Computed values

Compound; Space group; Functional; Result
BiCuO3; Pnma, no. 62; GW (G₀W₀@r2SCAN); "calculated minimum vertical gap between the valence and conduction bands 1.44 eV; QP renormalization factor Z_VBM 0.68; Z(CBM) 0.67; calculated SOC-corrected band gap 1.45 eV; calculated direct gap E_g,dir with spin-orbit coupling included 1.45 eV"
TlYGeTe3; P21/m; r2SCAN+rVV10; "ΔE_hull 44 meV atom⁻¹; cohesive energy E_c 3.85 eV atom⁻¹; density 6.14 g/cm3; energy of formation including the spin-orbit interaction -0.780 eV atom⁻¹"
Pt2InGe; Pmmn, no. 59; DFT (r2SCAN); "lightness in the CIE L*a*b* color space 78; color coordinate a* 3; colour coordinate b* 2; CIELAB chroma C* 4"
Ag3Te2Se4; C2/m; r2SCAN+rVV10; "Re ε_r at 633 nm wavelength 3.7; ε″(633 nm) 12"